| Formula | Space group | Method | Lowest photon energy hν with α ≥ 10 μm⁻¹ [eV] | Reflectivity R(λ = 589 nm) [%] | Refractive index at a wavelength of 589 nm | Absorption index k at 589 nm | Refractive index at a wavelength of 193 nm | Absorption index k at 193 nm | measured |
|---|---|---|---|---|---|---|---|---|---|
| InAlW2O8 | P-3m1, No. 164 | PBEsol0 | 6.156 | 8.982 | 1.856 | 0.000 | 2.448 | 0.579 | - |
| WTeO6 | P-3 | DFT-r2SCAN | 2.914 | 21.16 | 2.704 | 0.001 | 1.263 | 0.973 | - |
| CO2 | P42/mnm | HSE06+D3 | 10.04 | 3.257 | 1.440 | 0.000 | 1.556 | 0.000 | CO2 (cubic): refractive index = 1.4 (at 589 nm, solid CO2) |
| LiLuH4 | I4_1/a, No. 88 | DFT-HSE06 | 4.150 | 12.31 | 2.081 | 0.000 | 1.998 | 0.987 | - |